Calculations on Sn-site Ga (site 1 of 3) in Sn4AuSb3 (Pmn21) (1 in every 16 substituted) with r2SCAN yield a density of states within about 0.4 eV of the Fermi energy of 0.203 states/eV per atom.

With TM, we obtain for a neutral vanadium vacancy (site 1 of 2) in TaHfVC3 (P3m1) (48-atom cell, chemical potentials of the pure elements) (remark: doubtful: it includes the strain energy of another functional's geometry) a ΔEf of 5.95 eV.

Calculations on HfZrV2C3N (P2/m) with HSE06 yield a mean atomic volume of 10.4 Å^3/atom.

With r2SCAN, we obtain for W-site Mo in Al2WTi3 (P4/mmm) (1 in every 4 substituted) a density of states within about 0.4 eV of the Fermi energy of 0.651 states/eV per atom.